Computed values

Substitutional phosphorus on the oxygen site (P$_{O}$) in quartz (silicon dioxide) in P3$_2$21 (charge +1, spin 1, about C1 symmetry, nucleus: P with 2 Si at 2.21 to 2.23 Å, part of the defect and with the most spin) was studied in r2SCAN on HSE06 geometries (remark: the ground state is unsure), where its site spin magnetisation (Voronoi-cell integration) equals 1.530 electrons.
Within r2SCAN on HSE06 geometries, a defect pair of the carbon interstitial and a substitutional indium dopant (C$_{i}$–In$_{Si}$) in Si (silicon) (charge 0, spin 1/2, about Cs symmetry, nucleus: Si with 4 Si at 2.32 to 2.36 Å, 3.36 Å from the atom with the most spin, mean of 2 alike) (remark: sensitive to the k-mesh) is found to have a site spin magnetisation (Voronoi-cell integration) of 0.043 electrons.